Compound & Space group & Case & Theory & Isotropic ¹⁴N hyperfine coupling a [MHz] & Axial ¹⁴N hyperfine coupling b (A∥ = a + 2b) [MHz] & Quadrupole coupling eQVzz/h of ¹⁴N [MHz] & Net spin on the atom (in its Voronoi cell) [electrons] \\
\hline
wurtzite AlN & P6$_3$mc & zirconium–vacancy complex (ZrAl–VN), charge +1, spin 1/2, about Cs symmetry, nucleus: N with 4 Al at 1.90 to 1.96 Å and 1 Zr at 2.79 Å, 2.79 Å from the atom with the most spin & DD-PBE0 on HSE06 geometries & 17.0 & 2.23 & 0.68 & 0.051 \\